Simulation summary

| Crystal | Symmetry | System | Theory | Remark | Result |
|---|---|---|---|---|---|
| LaPd2Si3 | P6/mmm | - | DFT (PBE) | doubtful | DOS within ~0.2 eV of E_F 0.433 states/eV per atom |
| monoclinic Ca2VFeO5 | Cc | - | PBE+U | - | formation enthalpy -2.70 eV atom⁻¹ |
| PbSi9 | R3m | - | PET-OMat-S (machine-learned potential) | - | lowest ω_opt(Γ) (< 0 if imaginary) 41.94 cm-1 |
| K2Br3 | R-3c | at 6 GPa | CHGNet 0.3.0 (machine-learned potential) | doubtful: it relaxed to a cell whose proportions differ from the given one's by over 8% | V/N 28.6 Å³/atom |